According to PBEsol, a neutral O vacancy (next to 2 W) in WO3 (space group P4/nmm) (32-atom cell) has an average outward relaxation of the first-neighbor shell around the defect of 0.161 angstrom and a largest host-atom relaxation distance of 0.173 angstrom. At the r2SCAN level, a neutral vacancy on the Ti sublattice (site 3 of 3) in monoclinic HfN6Ti5 (space group P2/m, #10) (24-atom simulation cell) shows an average outward relaxation of the first-neighbor shell around the defect of 0.093 angstrom and a largest host-atom relaxation distance of 0.116 angstrom. At the PBE level, a neutral vacancy on the C sublattice in trigonal CCr2NTi4 (space group P-3m1, #164) (32-atom simulation cell) shows an average outward relaxation of the first-neighbor shell around the defect of 0.069 angstrom and a largest host-atom relaxation distance of 0.075 angstrom. According to PBE, a neutral Si vacancy (site 3 of 8) in HfTi2TaSi8 (space group Pm) (24-atom cell) has an average outward relaxation of the first-neighbor shell around the defect of -0.023 angstrom and a largest host-atom relaxation distance of 0.144 angstrom.